Computed values

Ru(0001) (clean surface), C atom (in CH3; bonded to 3 H, and to 3 Ru of the surface) of reacted SiMe3F (split into C2H6FSi (on Ru) and CH3 (on Ru)), adsorbed at a surface density of 0.99 × 10¹⁴ per cm² | r2SCAN on r2SCAN+rVV10 geometries (remark: other products may be lower) | ground-state q_Bader(C): -0.40 e | C Bader charge (core-hole state, incl. hole charge): -1.10 e | Bader electrons gained by the adsorbate upon core-hole creation (overestimates the charge transfer): 0.77
Pt [Fm-3m], C migration by the interstitial mechanism, at the highest saddle for diffusion in three dimensions, C next to 4 Pt | r2SCAN (remark: run without spin, though r2SCAN would give the crystal moments) | net Bader charge of carbon: -0.23 e | volume of the C atom's Bader basin: 6.6 Å³
Cu(111) (clean surface), C atom (in C2H5; bonded to 3 H and C) of reacted ZnEt2 (split into C2H5Zn (on Cu) and C2H5 (on Cu)), adsorbed at a surface density of 0.67 × 10¹⁴ per cm² | r2SCAN on r2SCAN+rVV10 geometries (remark: other products may be lower) | ground-state q_Bader(C): -0.03 e | C Bader charge (core-hole state, incl. hole charge): -1.11 e | Bader electrons gained by the adsorbate upon core-hole creation (overestimates the charge transfer): 0.47
bare β-Si₃N₄ (0001) surface, C atom (bonded to H and 2 C) of intact adsorbed aniline, adsorbed at a surface density of 0.67 × 10¹⁴ per cm² | r2SCAN on r2SCAN+rVV10 geometries (remark: the surface is metastable, as it has a lower form) | ground-state q_Bader(C): 0.17 e | C Bader charge (core-hole state, incl. hole charge): -1.20 e | Bader electrons gained by the adsorbate upon core-hole creation (overestimates the charge transfer): 0.37
gaseous methylsilane (SiH3Me), C atom (bonded to 3 H and Si), free molecule | r2SCAN on r2SCAN+rVV10 geometries | ground-state q_Bader(C): -0.76 e | C Bader charge (core-hole state, incl. hole charge): -1.38 e
Ir(111)-(2×2) with 0.25 ML of O in fcc sites, C atom (in C5MoO5; bonded to O and Mo; C-O 1.13 Å, C-Mo 2.08 Å) of reacted Mo(CO)6 (split into C5MoO5 (on Ir and O) and CO (on Ir)), adsorbed at a surface density of 0.98 × 10¹⁴ per cm² | r2SCAN on r2SCAN+rVV10 geometries (remark: other products may be lower) | ground-state q_Bader(C): 1.01 e | C Bader charge (core-hole state, incl. hole charge): 0.36 e | Bader electrons gained by the adsorbate upon core-hole creation (overestimates the charge transfer): 0.99
dried amorphous SiO₂ surface with strained, exposed Si and a free OH density of 1.4 nm⁻², C atom (in CF2; bonded to 2 F, and to O and Si of the surface) of reacted CF2 (inserted into a surface Si-O bond), adsorbed at a surface density of 0.69 × 10¹⁴ per cm² | r2SCAN on r2SCAN+rVV10 geometries (remark: one small patch, and a learned potential made the glass; the surface is metastable, as it has a lower form; other products may be lower) | ground-state q_Bader(C): 1.23 e | C Bader charge (core-hole state, incl. hole charge): 0.57 e | Bader electrons gained by the adsorbate upon core-hole creation (overestimates the charge transfer): 0.81
pristine monoclinic ZrO₂(-111), C atom (bonded to H and 2 O, and to O of the surface) of intact adsorbed HCOOH, adsorbed at a surface density of 0.75 × 10¹⁴ per cm² | r2SCAN on r2SCAN+rVV10 geometries (remark: at best metastable, as a reacted form is lower) | ground-state q_Bader(C): 1.61 e | C Bader charge (core-hole state, incl. hole charge): 0.45 e | Bader electrons gained by the adsorbate upon core-hole creation (overestimates the charge transfer): 0.72
W(110) (clean surface), C atom (bonded to O and 2 C, and to W of the surface) of intact adsorbed acetone, adsorbed at a surface density of 0.88 × 10¹⁴ per cm² | r2SCAN on r2SCAN+rVV10 geometries | ground-state q_Bader(C): 0.11 e | C Bader charge (core-hole state, incl. hole charge): -0.69 e | Bader electrons gained by the adsorbate upon core-hole creation (overestimates the charge transfer): 0.69
bare α-Al2O3(0001), C atom (bonded to H and 2 C) of intact adsorbed acetylacetone (enol), coverage 0.73 per nm² | r2SCAN on r2SCAN+rVV10 geometries (remark: at best metastable, as a reacted form is lower) | ground-state q_Bader(C): 0.19 e
bare Rh(111), C atom (in C2H5; bonded to 3 H and C; one of 2 alike) of reacted GaEt3 (split into C2H5Ga (on Rh) and 2 × C2H5 (on Rh)), coverage 1.01 per nm² | r2SCAN on r2SCAN+rVV10 geometries (remark: other products may be lower) | ground-state q_Bader(C): 0.00 e | C Bader charge (core-hole state, incl. hole charge): -1.11 e | Bader electrons gained by the adsorbate upon core-hole creation (overestimates the charge transfer): 0.60
Co(0001) (clean surface), C atom (bonded to 3 H and C; one of 2 alike) of intact adsorbed acetylacetone (enol), adsorbed at a surface density of 1.19 × 10¹⁴ per cm² | r2SCAN on r2SCAN+rVV10 geometries | ground-state q_Bader(C): -0.01 e | C Bader charge (core-hole state, incl. hole charge): -1.12 e | Bader electrons gained by the adsorbate upon core-hole creation (overestimates the charge transfer): 0.62 | range (max − min) of C 1s shifts over like atoms in the initial-state approximation: 0.19 eV